stepped Si(001)-(2×1) with nonrebonded SB steps, H-terminated except at the reaction site, reaction SiHCl3(g) → SiCl3* + H* (dissociative adsorption) at two neighbouring atoms of a step's edge (bare Si and bare Si), slab model with a 4.73 nm² lateral cell; transition-state theory on RPBE//r2SCAN+rVV10 (remark: r2SCAN+rVV10 missed its lab check on barriers; a spin crossing wasn't calculated; its electronic state is in doubt); log10 of the reaction rate per free site in s⁻¹ from the gas at 1 Torr and 400 °C: -5.4; log10 of the reaction rate per free site in s⁻¹ from the gas at 1 Torr and 600 °C: -3.7; log10 of the reaction rate per free site in s⁻¹ from the gas at 1 Torr and 800 °C: -2.6; log10 of the reaction rate per free site in s⁻¹ from the gas at 1 Torr and 1000 °C: -1.8
α-cristobalite SiO2(101) surface with 4.9 single silanol groups/nm², reaction O-AlMe(OiPr)* + NH2 → O-Al(OiPr)(CH2)* + NH3 (hydrogen abstraction by a radical; following O-H* + AlMe2(OiPr) → O-AlMe(OiPr)* + CH4; the grafted Al is bonded to one O and one OH of the surface), simulation box cross-sectional area: 1.63 nm2; transition-state theory on r2SCAN+rVV10 (remark: not checked against measurements; a lower path may exist; depends by tenths of an eV on whether the radical is hydrogen-bonded; depends on whether the radical takes a hydrogen bond); log10 of the reaction rate per free site (s⁻¹) from the gas phase at 1 Torr and 100 °C: 1.9; log10 of the reaction rate per free site (s⁻¹) from the gas phase at 1 Torr and 200 °C: 2.2; log10 of the reaction rate per free site (s⁻¹) from the gas phase at 1 Torr and 300 °C: 2.4; log10 of the reaction rate per free site (s⁻¹) from the gas phase at 1 Torr and 400 °C: 2.6